Calculated properties

[HSE06 on r2SCAN geometries] InGaZnO4 quenched into the amorphous state at 270 K ps⁻¹, Ga atom (bonded to 4 O at 1.84 to 1.91 Å), quenched sample no. 3, free of defects (remark: such values missed their lab check; a learned potential made the glass): ⁷¹Ga NMR quadrupolar coupling parameter C_Q = 13.7 MHz